Calculated properties

Compound & Symmetry & System & Theory & Remark & Result \\
\hline
wurtzite AlN with C on 4.17% of the anion sites and O on 4.17% of the anion sites & - & stress-free, Al48C2N44O2 cell, single domain & r²SCAN+rVV10 & this method missed its lab check & piezoelectric modulus d$_{33}$ 5.7 pm/V; piezoelectric modulus d$_{31}$ -2.3 pm/V; piezoelectric modulus d$_{15}$ -2.5 pm/V; d33,f (clamped film, along c) 4.36 pm/V \\
gaseous RuMe(CO) & - & name: carbonyl(methyl)ruthenium & ωB97M-V//ωB97X-D3(BJ) & a ground state's spin is unsure & change in anion energy upon geometry optimization from the neutral structure -0.31 eV \\
gaseous PtBr & - & name: platinum monobromide & binary-encounter-Bethe (BEB) theory on Hartree-Fock orbitals with an ωB97M-V threshold & not checked against measurements; its ionization threshold is unsure; Hartree-Fock's electronic state may differ from DFT's & total electron ionization cross section at 10 eV 0.226 Å²; total electron ionization cross section at 12 eV 1.07 Å²; total electron ionization cross section at 15 eV 2.85 Å²; total electron ionization cross section at 20 eV 5.47 Å²; total electron ionization cross section at 30 eV 8.49 Å²; total electron ionization cross section at 50 eV 10.6 Å² \\
gas-phase reaction TiCl3(NEt2) → TiCl3 + NEt2 & - & - & r²SCAN-D4//PBE0-D3(BJ) & not checked against measurements & bond dissociation energy at 298 K (as an enthalpy) 307.0 kJ/mol \\
benzaldehyde adsorbed on TiN(111), with a full layer of O in the places of the next N & - & molecularly adsorbed at 1.08 per nm² & r²SCAN+rVV10 & an idealized termination; a bond of the surface opens & adsorbate net charge from Bader analysis -0.15 e; adsorbate-induced work-function shift, Δφ -1.44 eV \\
bare ($\bar{1}$11) surface of the monoclinic polymorph of HfO$_{2}$ & - & ordered monolayer of the phosphonic acid C6H7O3P (R-PO(OH)2 → RPO3H* + H*, R = phenyl, H* on a surface anion), 4.58 × 10¹⁴ molecules/cm², 2 per cell & BEEF-vdW on rev-vdW-DF2 geometries & not checked against measurements; a proton has passed between the heads, so the equation gives their average form & energy of reaction per attached molecule starting from the unfunctionalised substrate and the gas (negative if downhill) -2.01 eV \\
gas-phase electron-impact dissociative ionization Ni(PF$_{3}$)$_{2}$ + e⁻ → PF$_{3}$⁺ + Ni(PF$_{3}$) + 2e⁻ & - & - & r²SCAN-D4//ωB97X-D3(BJ) & not checked against measurements & thermodynamic threshold energy at 0 K 12.96 eV \\
hexagonal Ru & P6$_{3}$/mmc, no. 194 & suspended (0001)-oriented film, 0.64 nm in thickness,, 3 layers of atoms, upper face decorated with ordered fluorine adatoms (7.9 nm⁻²), J ∥ [1$\bar{1}$00], T = 300 K & r2SCAN meta-GGA & not checked against measurements & width-normalised Sharvin conductance G$_{Sh}$/W 11.9 G₀/nm; ballistic conductance per unit area 1.44 ×10¹⁵ S/m²; bulk-normalized ballistic conductance per area 1.03; ratio of electrical conductivity to that of the bulk for a common constant relaxation time 0.902; fraction of the adsorbate-free film's ballistic conductance along the same lattice direction 0.906 \\
clean C54-TiSi$_{2}$(001) & - & surface Si atom (bonded to Si and 4 Ti, and to W of the adsorbate; 0.1 Å below the adsorbate-free surface's top heavy atom; one of 2 alike) beside reacted WF6 (split into F4W (on Si and Ti), F (on Si and Ti) and F (on Ti)), 0.64 nm⁻² coverage & r²SCAN+rVV10 & the thin slab distorts; the surface is metastable, as it has a lower form; other products may be lower & bond distance R(Si–Si) 2.45 Å; Si-Ti bond length (min) 2.49 Å; maximum bond distance r$_{max}$(Si–Ti) 2.81 Å; distance from surface Si to the bonded W atom of the adsorbate 2.52 Å \\
non-crystalline SiO$_{2}$ with 4.1 surface OH groups per square nanometer & - & RuO4 adsorbed on a full inhibitor layer of benzotriazole (bound by benzotriazole + OH* → C6H4N3* + H2O; 2.1 per nm²), less one molecule per cell,, surface cell area 1.45 nm², p = 10 Pa & transition-state theory on optB88-vdW//r²SCAN+rVV10 & not checked against measurements; one patch of a glass that a learned potential made; the reference layer relaxed to a lower form; the slab has a lower form; with estimated vibrations & log10 of the equilibrium fractional coverage by the intact molecule at 250 °C, ignoring reactions -6.7 \\
cubic Y2O3 & Ia-3 & vacancy of O next to a vacancy of O, charge +1, spin 1/2, about C2 symmetry, nucleus: O with 4 Y at 2.25 to 2.36 Å, 4.72 Å from the atom with the most spin, mean of 2 alike & r²SCAN on HSE06 geometries & - & eQV_zz/h at the ¹⁷O nucleus 0.53 MHz; Voronoi atomic spin population ρ 0.020 electrons \\
amorphous In-Ga oxide (In:Ga = 2:1) & - & In atom (bonded to 6 O at 2.11 to 2.49 Å), defect-free, quenched sample 1 & r²SCAN with semicore states & such values missed their lab check, which had only other elements; a learned potential made the glass; the sign means little, as η is near 1 & ¹¹⁵In NQCC (C_Q) -199 MHz \\
RuI + CO dissociation channel of the isolated RuI(CO) molecule & - & - & r²SCAN-D4//ωB97X-D3(BJ) & not checked against measurements; a ground state's spin is unsure & bond strength (BDE, 0 K) 2.24 eV \\
reaction Al(acac)Cl2* → AlCl2* + acac* on Al-terminated θ-CuAl2(001) & - & acac: acetylacetonate & RPBE//rev-vdW-DF2 & an adsorbate has partly split; DFT didn't follow the whole path & barrier height from the adsorbed reactant to the transition state 1.00 eV \\
gaseous HfCl3(NHMe) & - & name: trichloro(methylamido)hafnium & ωB97X-D3(BJ) & - & vibrational zero-point energy 1.563 eV \\
non-crystalline HfAl$_{2}$O$_{5}$ & - & one He atom, at rest in the lowest-energy site of one cell, centered 2.24 Å from the nearest atom of the pristine glass, shortest contact He–O 2.31 Å & r²SCAN+rVV10 & a learned potential made the glass & atoms-in-molecules (AIM) charge on helium -0.04 e; largest atomic displacement u$_{max}$ (glass atoms only) 0.15 Å; strain energy of the glass network 0.05 eV \\
aqueous half-reaction [Cu(C6H5O7)(H2O)3]⁻ + e⁻ ⇌ [Cu(C6H5O7)(H2O)]²⁻ + 2 H2O & - & ligand, in any protonation state: citrate & PBE0-D3(BJ)/SMD//B3LYP-D4 with no outer waters and a literature proton hydration energy & the same calculation in ωB97M-V/SMD missed its lab check; the method's mean absolute error on like measurements is 0.38 V & standard reduction potential vs. SHE -0.12 V \\
bare Si(001)-2×1 surface & - & reaction BH3(g) → BH2* + H* (dissociative adsorption; BH2 goes to the Sn atom and H to the Si atom) at the two atoms of one dimer (bare Si and bare Sn), 2.36 nm² surface cell & transition-state theory on HSE06-D3(BJ)//r²SCAN+rVV10 & r2SCAN+rVV10 missed its lab check on barriers & log10 of the rate constant in s⁻¹ from the adsorbed state at 400 °C 11.4; log10 of the rate constant in s⁻¹ from the adsorbed state at 600 °C 11.8; log10 of the rate constant in s⁻¹ from the adsorbed state at 800 °C 12.1; log10 of the rate constant in s⁻¹ from the adsorbed state at 1000 °C 12.2 \\
oxygen interstitial (O_i) in amorphous In-Ga oxide with In:Ga = 1:2 & - & peroxide-type site, coordination in charge state 0: O_a (Ga 1.95 Å, In 2.18 Å), O_b (In 2.14 Å, In 2.15 Å), Fermi level: CBM, reference: ½O$_{2}$ & HSE06 hybrid DFT & a learned potential made the glass; not checked against measurements, and a related check on crystals missed; one site in one model; includes a lasting rearrangement of the glass & charged-state formation energy (q = -2) -1.31 eV \\
formation of surface-bound Al(CH$_{3}$CH(CH$_{2}$)CH$_{3}$) and CH$_{3}$CH(CH$_{2}$)CH$_{3}$ fragments from adsorbed Al(CH$_{3}$CH(CH$_{2}$)CH$_{3}$)2 on the (111) face of Al$_{3}$Sc terminated by aluminum and scandium & - & - & rev-vdW-DF2 & - & stretched Al-C bond length in the TS geometry (bond breaking) 3.18 Å; absolute value of the transition-state imaginary frequency, frozen slab 74 cm-1; zero-point vibrational energy correction to the forward reaction barrier -0.06 eV \\
Al(C$_{2}$H$_{5}$)$_{3}$I* → Al(C$_{2}$H$_{5}$)$_{3}$* + I* on the Al-terminated Al$_{3}$Ta(110) surface & - & - & harmonic transition-state theory on RPBE//rev-vdW-DF2 & only an estimate, as no saddle converged & log10 of the rate constant of the forward reaction in s⁻¹ at 200 °C 9.9; log10 of the rate constant of the forward reaction in s⁻¹ at 300 °C 10.4; log10 of the rate constant of the forward reaction in s⁻¹ at 400 °C 10.8; log10 of the reverse reaction rate per site in s⁻¹ at unit coverages and 300 °C 10.7 \\
polar orthorhombic (Pca21) HfO2 with Ti on 3.12% of the cation sites & - & stress-free, one quasi-random Hf31TiO64 cell, uniform polarization reversal with oxygen crossing the cation planes, through Pbcm & HSE06 on r²SCAN+rVV10 geometries & not checked against measurements & ferroelectric switching energy barrier 190.9 meV per formula unit \\
dissociation of adsorbed CNH into adsorbed CN and H on the Al/Ni-terminated NiAl(110) surface & - & - & rev-vdW-DF2 & not checked against measurements & energy of reaction with all species adsorbed separately -0.06 eV \\
regular Hf-O bond near the interface of monoclinic HfO2(001) on amorphous SiO2 & - & 0.3 Å into the monoclinic HfO2 from interface 1, total charge 0, reaction: Hf-O + NH3 → Hf-NH2 + H-O & HISS + transition-state theory with a kT/h prefactor & one path at one site in one model; not checked against measurements & log₁₀ of the forward reaction rate (s⁻¹) including zero-point energy at 125 °C -16.1; log₁₀ of the forward reaction rate (s⁻¹) including zero-point energy at 400 °C -4.0; log10(k$_{rev}$/s⁻¹) with zero-point energy correction at 125 °C 2.3; log10(k$_{rev}$/s⁻¹) with zero-point energy correction at 400 °C 6.9 \\